PBEsol gives CsCl-type AuZn an energy of formation of -0.22 eV per atom. In experiments on AuZn (Pm-3m), the formation enthalpy is -46.1 kJ/mol (298 K).
PBEsol predicts that Hf4N5Nb [R-3m] (remark: doubtful) has an energy of formation of -1.83 eV per atom.
PBEsol predicts that Te2TiO6 [P21/c] has an energy of formation of -1.76 eV per atom.
PBEsol predicts that ordered Ga0.5Al0.5P0.25Sb0.75 [P-4m2] has an energy of formation of -0.13 eV per atom.
TPSS gives Co8MoNb2Ta [P-4m2] (remark: doubtful: it includes the strain energy of another functional's geometry) an energy of formation of -0.13 eV per atom.
PBE gives NbO6SnSr2 [P4/mmm] (remark: doubtful: it includes the strain energy of another functional's geometry) an energy of formation of -2.47 eV per atom.
r²SCAN predicts that ordered Zr0.5Ti0.5N [P3m1] has an energy of formation of -1.93 eV per atom.
PBE gives GeHfO6Si [P1] (remark: doubtful: it includes the strain energy of another functional's geometry) an energy of formation of -2.48 eV per atom.
r²SCAN gives WC-type HfS [P-6m2] an energy of formation of -1.72 eV per atom.
PET-MAD-S 1.6 (machine-learned potential) predicts that AgAlLi2 [F-43m] has an energy of formation of -0.23 eV per atom.
WC gives calcite-type cobalt carbonate (magnetic ordering: ferromagnetic) (remark: doubtful: it includes the strain energy of another functional's geometry) an energy of formation of -1.12 eV per atom. In the lab, CoCO3 (R-3c) shows a formation enthalpy of -713 kJ/mol (298 K).
rVV10 gives hexagonal GST-147 [P-3m1] an energy of formation of -0.12 eV per atom. Experimentally, it has a formation enthalpy of -135.32 kJ/mol (layered tetradymite-like, 298 K, silver-saturated, extrapolated from 455-505 K, EMF of galvanic cells).